{"compound": "P2 Si2 Ta1 V1", "space_group": "#99", "method": "PET-OMat-S (machine-learned potential)", "formation enthalpy [eV/atom]": -0.6}
{"compound": "Au1 Ba1 Ga2 Zn1", "space_group": "#44", "method": "GGA-PBEsol", "formation enthalpy [eV/atom]": -0.5}
{"compound": "Bi1 In1 S2", "space_group": "#166", "method": "PET-OMat-S (machine-learned potential)", "formation enthalpy [eV/atom]": -0.4}
{"compound": "hexagonal TaB2", "method": "RPA@r²SCAN", "remark": "doubtful: it includes the strain energy of another functional's geometry", "formation enthalpy [eV/atom]": -0.7, "measured": "formation enthalpy = -209.2 kJ/mol, or -0.7227 eV/atom (hexagonal, 298 K)"}